compound	symmetry	theory	result
Bi2Ge3O9	P63/m	r²SCAN shifted to the HSE06 gap	zero-frequency electronic refractive index 1.90; electronic contribution to the dielectric constant 3.61; n(589 nm) 1.94; Δn (long-wavelength limit) 0.022; optical anisotropy Δn (589 nm) 0.026; Abbe number 32
Ni4Rh	I4/m	DFT (r2SCAN)	mean Bader charge on nickel atoms 0.08 e; mean Bader charge on rhodium atoms -0.32 e
Au2InSn2	P21/m	DFT (r2SCAN)	bulk modulus B 64 GPa
Pd2InS3	P-3m1	DFT (r2SCAN)	indium electric field gradient (Vzz) -9.30 ×10²¹ V/m²; ηQ(In) 0.00; In NQCC (absolute value) 174 MHz; highest In NQR frequency 28.9 MHz; sulfur electric field gradient (Vzz) -2.69 ×10²¹ V/m²; ηQ(S) 0.91